alpha-quartz SiO2 [P3221], As on Si's site next to N on O's site, charge -1, spin 1/2, about C1 symmetry, nucleus: Si with 4 O at 1.61 to 1.62 Å, 3.14 Å from the atom with the most spin | HSE (remark: this charge is never the stable one) | net spin on the atom (in its Voronoi cell) 0.005 electrons | net s spin on the atom (in its PAW sphere) 0.003 electrons | net p spin on the atom (in its PAW sphere) 0.003 electrons | net d spin on the atom (in its PAW sphere) 0.001 electrons
amorphous InGaZnO_x (In/Ga/Zn molar ratio 10/1/1), O atom (bonded to 4 In at 2.15 to 2.21 Å), defect-free, quenched sample 1 | HSE06 on r2SCAN geometries (remark: such values missed their lab check; a learned potential made the glass) | quadrupole coupling C_Q of ¹⁷O 2.07 MHz
polar orthorhombic (Pca21) HfO2 with La on 6.25% of the cation sites and compensating vacancies on 1.56% of the O sites, (111) film at -3% biaxial strain, one quasi-random Hf30La2O63 cell, single domain, axis 1 the long one and 3 along the polarization as counted from fluorite | GGA-PBEsol (remark: not checked against measurements) | piezoelectric constant e33 -1.77 C/m² | piezoelectric constant e31 -0.97 C/m² | piezoelectric constant e32 -1.67 C/m² | piezoelectric constant e15 0.02 C/m² | piezoelectric constant e24 0.82 C/m²
the second transition state in the aqueous oxidation of the Si-Si bond of SiH2(OH)-SiH3 (a cluster model of silicon) by HO2⁻, 3 further explicit waters, etchant at 1 mol/L, multistep oxidation; at this point: Si-O forms, Si-Si breaks, O-O breaks and H transfer | ωB97M-V/SMD//B3LYP-D4 | Si-Si Wiberg bond order (bond to the leaving group) 0.68 | intrinsic atomic orbital charge on the central Si 1.04 e | intrinsic atomic orbital charge on the leaving Si 0.26 e
bixbyite In2O3 [Ia-3], N on the O site (N(O)), charge +3, spin 1, about C1 symmetry, nucleus: O with 4 In at 2.06 to 2.30 Å, 3.22 Å from the atom with the most spin | HSE | principal ¹⁷O hyperfine value (smallest in size) 0.00 MHz | principal ¹⁷O hyperfine value (middle in size) -0.04 MHz | principal ¹⁷O hyperfine value (largest in size) -6.17 MHz | core-polarization part of the isotropic ¹⁷O hyperfine coupling 1.63 MHz
the gas-phase dissociation SiMe3(OMe) → SiMe2(OMe) + CH3 | r2SCAN-D4//ωB97X-D3(BJ) (remark: not checked against measurements) | bond dissociation energy at 0 K 3.65 eV
Y3Tl5 [Cmcm], r2SCAN structure, axes b < a < c | HSE | ballistic conductance per area (across the (111) plane) 0.315 ×10¹⁵ S/m²
shorted BaTiO3 FeCAP (P4mm phase, (001) orientation) with RuO2-terminated SrRuO3(001) on both sides, 17 cation planes thick, ending in BaO, cubic perovskite SrRuO3 strained to fit the film, abrupt single-domain model, with Pb in place of all the outermost cations at its top interface, polarized away from the top interface | r2SCAN+rVV10 (remark: not checked against measurements; a band edge is near the Fermi level in r2SCAN+rVV10, so carriers may spill into the film) | out-of-plane polarization in the film's middle as a share of the bulk's 72 %
bare Co(0001), reaction C4H9S* → C4H8 + SH* at a full inhibitor layer of butanethiol (bound by BuSH → C4H9S* + ½ H2; 6.1 per nm²), 1.47 nm² cell | transition-state theory on optB88-vdW//r2SCAN+rVV10 (remark: r2SCAN+rVV10 missed its lab check on layers' densities and losses; a higher saddle may lie on the way; with estimated vibrations) | Arrhenius activation energy of the forward reaction (250 °C) 2.00 eV | log10 of the rate constant of the forward reaction in s⁻¹ (250 °C) -6.1 | log10 of the reverse rate constant in s⁻¹ (250 °C) 2.0
α-Al2O3 [R-3c], C on O's site, charge +3, spin 1/2, about C1 symmetry, nucleus: O with 4 Al at 1.84 to 1.97 Å, 2.61 Å from the atom with the most spin | HSE | net p spin on the atom (in its PAW sphere) 0.023 electrons
non-crystalline InGaZnO4, In atom (bonded to 6 O; to 5 O without the defect; 3.92 Å from the defect) at an O vacancy (charge +2; the missing O was bonded to 1 In and 3 Zn; nearest metals Zn at 2.0 Å, In at 2.2 Å, Zn at 2.4 Å, Zn at 2.7 Å and Zn at 3.3 Å) | HSE06 on r2SCAN geometries (remark: such values missed their lab check, which had only other elements; a learned potential made the glass; includes a lasting rearrangement of the glass) | quadrupole coupling C_Q of ¹¹⁵In 231 MHz
polar Pca2₁ phase of HfO2 with 3.12 cat.% Ce, stress-free, one quasi-random Hf31CeO64 cell, single domain, axis 1 the long one and 3 along the polarization as counted from fluorite | GGA-PBEsol (remark: not checked against measurements) | elastic constant C44 90 GPa | elastic constant C55 90 GPa | elastic constant C66 130 GPa